the reaction Ru(chd)(CO)3* → Ru(CO)3* + chd* on Ru(0001) precovered with 7.5 NH per nm² (1.59 nm² cell, chd: 1,3-cyclohexadiene) was studied in r2SCAN+rVV10//rev-vdW-DF2 (remark: the same calculation in rev-vdW-DF2 missed its lab check on clean surfaces' barriers; only an estimate, as no saddle converged; the clean surface's value is doubtful), where its ETS(covered) − ETS(clean), both relative to the gas phase equals 1.34 eV.